P-4m2 Ga2AsP(112) [zincblende (110)] on Fd-3m Ge(110), fit 2 was studied in r²SCAN+rVV10 with HSE06 band edges, where its valence band offset Ev(Ga2AsP) − Ev(Ge) equals -0.787 eV and its conduction band offset Ec(Ga2AsP) − Ec(Ge) equals 0.301 eV.
Within r²SCAN+rVV10 with HSE06 band edges, a SrTa2O6(100) (Pnma)/CaF2(110) (Fm-3m) heterostructure is found to have a valence band offset Ev(SrTa2O6) − Ev(CaF2) of 1.20 eV and a conduction band offset Ec(SrTa2O6) − Ec(CaF2) of -3.49 eV.
Within r²SCAN+rVV10 with HSE06 band edges, a Si3N4(0001) (P6_3/m)/RbLaS2(0001) (R-3m) heterostructure, coincidence cell 2 is found to have a valence band offset Ev(Si3N4) − Ev(RbLaS2) of -2.07 eV and a conduction band offset Ec(Si3N4) − Ec(RbLaS2) of 0.293 eV.
Within r²SCAN+rVV10 with HSE06 band edges, a MoTe2(0001) (P6_3/mmc)/Al4CO4(110) (Cmc2_1) heterostructure is found to have a valence band offset Ev(MoTe2) − Ev(Al4CO4) of 1.89 eV and a conduction band offset Ec(MoTe2) − Ec(Al4CO4) of -2.11 eV.
F-43m YNiSb(100) on P4/nmm LaCuOS(001) was studied in r²SCAN+rVV10 with HSE06 band edges, where its valence band offset Ev(YNiSb) − Ev(LaCuOS) equals 1.24 eV and its conduction band offset Ec(YNiSb) − Ec(LaCuOS) equals -1.21 eV.
Within r²SCAN+rVV10 with HSE06 band edges, a NaN3(11-20) (R-3m)/CsCuO(110) (Cmcm) heterostructure is found to have a valence band offset Ev(NaN3) − Ev(CsCuO) of -2.30 eV and a conduction band offset Ec(NaN3) − Ec(CsCuO) of 0.751 eV.
a BAsO4(100) (I-4)/Xe(100) (Fm-3m) heterostructure was studied in r²SCAN+rVV10 with HSE06 band edges, where its valence band offset Ev(BAsO4) − Ev(Xe) equals -3.12 eV and its conduction band offset Ec(BAsO4) − Ec(Xe) equals -3.35 eV.
a NiPS3(001) (C2/m)/MoSe2(0001) (P6_3/mmc) heterostructure was studied in r²SCAN+rVV10 with HSE06 band edges, where its valence band offset Ev(NiPS3) − Ev(MoSe2) equals -1.48 eV and its conduction band offset Ec(NiPS3) − Ec(MoSe2) equals 0.110 eV.
a LuNiSb(100) (F-43m)/PbSe(100) (Fm-3m) heterostructure, coincidence cell 2 was studied in r²SCAN+rVV10 with HSE06 band edges, where its valence band offset Ev(LuNiSb) − Ev(PbSe) equals 0.778 eV and its conduction band offset Ec(LuNiSb) − Ec(PbSe) equals 0.811 eV.
Within r²SCAN+rVV10 with HSE06 band edges, a Na2HgO2(001) (I4/mmm)/Cs2PbCl6(100) (Fm-3m) heterostructure is found to have a valence band offset Ev(Na2HgO2) − Ev(Cs2PbCl6) of 1.48 eV and a conduction band offset Ec(Na2HgO2) − Ec(Cs2PbCl6) of 1.84 eV.
Within r²SCAN+rVV10 with HSE06 band edges, R-3c TeO3(11-20) on R-3 MgPdF6(11-20), fit 4 is found to have a valence band offset Ev(TeO3) − Ev(MgPdF6) of 0.636 eV and a conduction band offset Ec(TeO3) − Ec(MgPdF6) of -0.454 eV.
Within r²SCAN+rVV10 with HSE06 band edges, a Si3Ge(112) (P-4m2) [diamond structure (110)]/SiC(110) (F-43m) heterostructure is found to have a valence band offset Ev(Si3Ge) − Ev(SiC) of 1.67 eV and a conduction band offset Ec(Si3Ge) − Ec(SiC) of 0.269 eV.